Simulation summary

r²SCAN predicts that interstitial N at the Σ3 (111)[1-10] symmetric tilt grain boundary in CsCl-type NiAl (1.76 solute atoms per nm²) (remark: not checked against measurements) has a segregation energy relative to the equivalent site in bulk NiAl (negative if bound), most stable site of -1.22 eV.